According to r²SCAN, near-interfacial V_O in an amorphous Al2O3/InGa3Zn2O8 bilayer, both layers amorphous (0.4 Å into the amorphous Al2O3 from interface 2, total charge 0, reaction: among the atoms of the O vacancy + H2, a step that breaks Ga-H, Zn-O, Zn-O, O-Al and O-H and forms Ga-H, Zn-O, Zn-O, O-Al, Al-H, Al-O and Al-H) (remark: one path at one site in one model; not checked against measurements) has a final-state energy relative to the isolated neutral site and gas-phase H2 of -0.12 eV.

According to r2SCAN+rVV10, an O vacancy near the interface of amorphous HfO2 on single-layer WSe2 (2.0 Å into the amorphous HfO2 from interface 1, total charge 0, reaction: the O vacancy + H2 → 2 H on its cations) (remark: one path at one site in one model; the H2 is bound to the site; not checked against measurements) has a final-state energy relative to the isolated neutral site and gas-phase H2 of -1.88 eV.

At the HSE level, near-interfacial V_O in an amorphous HfO2/Al2O3 bilayer, both layers amorphous (5.5 Å into the amorphous HfO2 from interface 1, total charge 0, reaction: the O vacancy + H2 → 2 H on its cations) (remark: one path at one site in one model; may include a change elsewhere in the stack; not checked against measurements) shows a final-state energy relative to the isolated neutral site and gas-phase H2 of -1.33 eV.

At the HISS level, host Ga-O bond close to the interface of an amorphous Al2O3 film on amorphous InGaZn4O7 (0.3 Å into the amorphous InGaZn4O7 from interface 1, total charge 0, reaction: Ga-O + H2 → Ga-H + H-O) (remark: one path at one site in one model; an end point may not be fully relaxed; the products have a lower arrangement; not checked against measurements) shows a final-state energy relative to the isolated neutral site and gas-phase H2 of 1.90 eV.